First-principles data

| crystal | symmetry | system | theory | remark | ε_zz (z normal to the (100) plane) [%] |
|---|---|---|---|---|---|
| C7H5NO5 | P-1, No. 2 | under biaxial strain of +1.6% in the (100) plane | HSE06+D3 | - | -2.050 |
| Bi2PtPdO8 | P2/m, No. 10 | under biaxial strain of -1% in the (100) plane | PBEsol | doubtful: the cells may differ in a second way, such as a distortion that only some of them made, so their differences needn't come from the stated change | 1.947 |
| Hf2STe3 | C2/m, No. 12 | under biaxial strain of +1% in the (100) plane | r²SCAN+D3(BJ) | - | -0.645 |
| Ga2V6C | I4/mmm, No. 139 | under biaxial strain of -1.5% in the (100) plane | r2SCAN | doubtful: the cells may differ in a second way, such as a distortion that only some of them made, so their differences needn't come from the stated change | 2.857 |
| Hg2Mg2Sr | I4/mmm, No. 139 | under biaxial strain of +1.6% in the (100) plane | r2SCAN | doubtful: the k-mesh, or the interpolation on it, may be too coarse | -2.943 |
| C8H6N2O2Se4 | P-1 | -0.8% biaxial strain in the (100) plane | r²SCAN+D3(BJ) | - | 1.309 |